## reaction SiCl₂(OH)(g) + e⁻ → SiCl₂⁻(g) + OH(g)
CCSD(T)//ωB97X-D3(BJ) results
remark: not checked against measurements
thermochemical onset at 0 K: 2.38 eV